Computed values

MnCl in #139 | r2SCAN+U+rVV10 | epitaxial strain on ZnO(0001) at the optimal symmetry-conserving lattice match: 4.5 % | MCIA on ZnO(0001) (mismatch ≤ 2%): 54 Å² | in-plane strain for the best simple symmetry-conserving match to the nickel (001) substrate: 4.5 % | ε_misfit on ZnO(0001) (best simple lattice match): 4.5 %